r²SCAN+rVV10 gives the etch step (*O)3SiH + HF(g) + HF(g) → (*O)3SiF + HF(g) + H2(g) (HF replacing H, with a second HF as the proton's relay) on α-cristobalite SiO2(101) with 4.9 Si-H per nm² (1.63 nm² cell) a vacuum-aligned HOMO level of the starting slab of -8.13 eV, an E_LUMO − E_vac of the slab before reaction of -0.74 eV and a change in the slab's outward dipole per simulation cell on going from the unreacted surface to the saddle point of -0.03 e Å.
r²SCAN+rVV10 gives the etch step (*Si)SiF3 + HF(g) + H2O(g) → *SiH + H2O(g) + SiF4(g) (HF breaking the last Si-Si back bond, with H2O as the proton's relay; once the site has reacted with 2 HF) on Si(110) with a monolayer of H (one on each outermost Si atom) (1.25 nm² cell) (remark: its k-points omit Γ, so the gap may be too wide; may include the relief of strain in an etched pit) a highest occupied orbital energy ε_HOMO of the slab relative to E_vac (post-step, any volatile product removed) of -5.35 eV and an E_LUMO − E_vac of the slab (after the step, any gaseous product desorbed) of -3.23 eV.